## Ca2Nb2SnGe (Cmcm), -1% uniaxial strain along [010]
DFT-r2SCAN results
cell volume per atom: 23.4 Å³ per atom

## FeCo4Ni8 (C2/m), at 2 GPa
DFT-HSE06 results
net magnetization: 1.31 Bohr magnetons per atom